Computed values

[r²SCAN] Ag4Sc5Y (P4/mmm, #123): average Bader volume of Y = 25.2 Å3, average Bader volume of Sc = 14.9 Å3, average Bader volume of Ag = 28.6 Å3
[r2SCAN+rVV10] PaBa2P3 (C2/m, #12): hole mass along an axis tilted 7° from [10−1] = 0.54 m0, hole effective mass along b = 2.3 m0, hole mass along an axis tilted 5° from [101] = 3.0 m0
[r2SCAN+rVV10] GaLiK2Sb2 (Ibam, #72): principal EFG component V_zz at the K site = -0.90 ×10²¹ V/m², quadrupole asymmetry parameter for potassium = 0.40, unsigned quadrupole coupling constant (QCC) of K = 1.32 MHz, highest zero-field quadrupole resonance frequency of the K nuclei = 0.676 MHz, principal EFG component V_zz at the Li site = -0.073 ×10²¹ V/m², quadrupole asymmetry parameter for lithium = 0.77
[r²SCAN] PbRaBr4 (P4/mmm, #123): r²SCAN bandgap excluding SOC = 3.00 eV